Calculated properties

compound; space group; system; method; remark; result
Co7 Fe1; Cmm2; -2% [010] uniaxial strain; EAM (force field); -; "total energy per atom referenced to zero strain 4.076 meV per atom; stress along the uniaxial loading direction (positive for tension) -5.843 GPa"
LaBiAl2O6; I-42m; -1.5% uniaxial strain along [001], other dimensions held; SevenNet-0 (machine-learned potential); -; "total energy per atom referenced to zero strain 2.348 meV per atom; stress along the uniaxial loading direction (positive for tension) -4.611 GPa"
Al4 As3 P1; P-43m; -2% [001] uniaxial strain; PBEsol; -; "total energy per atom referenced to zero strain 2.035 meV per atom; stress along the uniaxial loading direction (positive for tension) -1.404 GPa"
Al2 N1 P1; P3m1; -1.2% [1-100] uniaxial strain; PBE; -; "total energy per atom referenced to zero strain 1.072 meV per atom; stress along the uniaxial loading direction (positive for tension) -1.888 GPa"
AlInGa2Sb4; Pm; +1.6% biaxial strain in the (001) plane; PBE; -; total energy per atom referenced to zero strain 4.019 meV per atom
Al1 Ga1 In1 Sb3; P3m1; uniaxially strained by +2% along [1-100], zero transverse strain; PET-MAD-S 1.6+D3(BJ) (machine-learned potential); -; "total energy per atom referenced to zero strain 2.978 meV per atom; stress along the uniaxial loading direction (positive for tension) 1.604 GPa"
Si5C3Ge2; Cm; +3.6% uniaxial strain along [001]; PET-OMat-S (machine-learned potential); -; "total energy per atom referenced to zero strain 9.992 meV per atom; stress along the uniaxial loading direction (positive for tension) 4.775 GPa"
TiSiO4 (titanium orthosilicate); I-4; +1% biaxial strain in (110), no Poisson relaxation; PET-OMat-S (machine-learned potential); -; "total energy per atom referenced to zero strain 2.971 meV per atom; avg. in-plane stress (+ = tension) 2.250 GPa"
shandite (Ni3Pb2S2); -; +1% isotropic strain within the (0001) plane; r2SCAN; -; "total energy per atom referenced to zero strain 0.960 meV per atom; avg. in-plane stress (+ = tension) 0.994 GPa"
Mo3 S8 W1; P-6m2; +2% isotropic strain within the (0001) plane; GFN1-xTB (tight binding); doubtful: it relaxed to a cell whose proportions differ from the given one's by over 8%; "total energy per atom referenced to zero strain 8.537 meV per atom; avg. in-plane stress (+ = tension) 3.763 GPa"
S3 Sb1 Tl3; R3m; +2.25% [11-20] uniaxial strain; PBEsol; -; "total energy per atom referenced to zero strain 1.134 meV per atom; stress along the uniaxial loading direction (positive for tension) 0.573 GPa"
C8 Si7 Sn1; R3m; +3% biaxial strain in (0001), no Poisson relaxation; PET-OMAD-S (machine-learned potential); -; "total energy per atom referenced to zero strain 30.57 meV per atom; avg. in-plane stress (+ = tension) 13.80 GPa"
coesite (silica); -; -4.5% isotropic strain within the (001) plane; PBEsol; -; "total energy per atom referenced to zero strain 30.21 meV per atom; avg. in-plane stress (+ = tension) -9.862 GPa"
Mn2 Ni1 O3; P-3m1; -0.8% [0001] uniaxial strain; CHGNet 0.3.0 (machine-learned potential); -; "total energy per atom referenced to zero strain 0.229 meV per atom; stress along the uniaxial loading direction (positive for tension) -0.813 GPa"
Cd1 O2 Zn1; P3m1; +3% isotropic strain within the (0001) plane; PBEsol; -; "total energy per atom referenced to zero strain 9.407 meV per atom; avg. in-plane stress (+ = tension) 3.549 GPa"
Al1 Ga1 Sb2; P-4m2; +1% [110] uniaxial strain; PET-OMat-S (machine-learned potential); -; "total energy per atom referenced to zero strain 0.589 meV per atom; stress along the uniaxial loading direction (positive for tension) 0.597 GPa"
Ag2 Al3 Co1; P3m1; -3% [1-100] uniaxial strain; MACE-MPA-0 (machine-learned potential); -; "total energy per atom referenced to zero strain 4.308 meV per atom; stress along the uniaxial loading direction (positive for tension) -2.960 GPa"
Hf1 N2 Nb1; C2/m; uniaxially strained by +2.4% along [100], zero transverse strain; PET-OMat-S (machine-learned potential); -; "total energy per atom referenced to zero strain 9.367 meV per atom; stress along the uniaxial loading direction (positive for tension) 10.61 GPa"
Cd1 Mg2 Te5 Zn2; Imm2; +1.5% isotropic strain within the (010) plane; PET-MAD-S 1.6+D3(BJ) (machine-learned potential); -; "total energy per atom referenced to zero strain 3.252 meV per atom; avg. in-plane stress (+ = tension) 1.120 GPa"
ZrS (zirconium monosulfide); P4/nmm; -2.25% isotropic strain within the (001) plane; revPBE; doubtful; total energy per atom referenced to zero strain 14.46 meV per atom
rock-salt calcium sulfide; -; shear strain of +4.5% between the [110] and [001] directions; MACE-MPA-0 (machine-learned potential); -; "total energy per atom referenced to zero strain 4.762 meV per atom; shear stress 1.449 GPa"
Al1 In1 N2; P3m1; +2% biaxial strain in (11-20), no Poisson relaxation; PBEsol; -; "total energy per atom referenced to zero strain 11.99 meV per atom; avg. in-plane stress (+ = tension) 7.278 GPa"
Fe1 W1; Cmmm; -2.4% isotropic strain within the (001) plane; EAM (force field); -; "total energy per atom referenced to zero strain 27.12 meV per atom; avg. in-plane stress (+ = tension) -13.48 GPa"
cubic barium titanate; -; +2.4% biaxial strain in (110), no Poisson relaxation; PBE; -; "total energy per atom referenced to zero strain 17.07 meV per atom; avg. in-plane stress (+ = tension) 8.524 GPa"
Cd1 Mn1 Te2; R3m; uniaxially strained by -2.25% along [11-20], zero transverse strain; SevenNet-0+D3(BJ) (machine-learned potential); not the ground state; "total energy per atom referenced to zero strain 2.498 meV per atom; stress along the uniaxial loading direction (positive for tension) -1.164 GPa"
trigonal Te; P3121; -0.75% biaxial strain in the (10-10) plane; PET-OMAD-S (machine-learned potential); -; "total energy per atom referenced to zero strain 0.400 meV per atom; avg. in-plane stress (+ = tension) -0.240 GPa"
Cd1 Te3 Zn2; I-4m2; shear strain of +4.5% between the [001] and [110] directions; PBE; -; "total energy per atom referenced to zero strain 4.887 meV per atom; shear stress 1.100 GPa"
cubic diamond (carbon); -; -1.5% isotropic strain within the (111) plane; PBEsol; -; "total energy per atom referenced to zero strain 11.05 meV per atom; avg. in-plane stress (+ = tension) -20.49 GPa"
Cu2InAlO4; P-3m1; -2% biaxial strain in the (10-10) plane; PET-OMAD-S+D3(BJ) (machine-learned potential); -; "total energy per atom referenced to zero strain 10.22 meV per atom; avg. in-plane stress (+ = tension) -7.208 GPa"
Se4 Ti1 Zr1; -; two-dimensional (2D) nanosheet, +0.8% equibiaxial in-plane strain; LDA; doubtful: it includes the strain energy of another functional's geometry; total energy per atom referenced to zero strain 9.066 meV per atom
ZrGe2SiO8; C2; +3% biaxial strain in the (001) plane, other dimensions held; PBEsol; -; "total energy per atom referenced to zero strain 1.126 meV per atom; avg. in-plane stress (+ = tension) 0.675 GPa"
HfSiO4; I41/amd; +3.38% shear strain between [100] and [001]; r2SCAN; -; "total energy per atom referenced to zero strain 4.470 meV per atom; shear stress 3.925 GPa"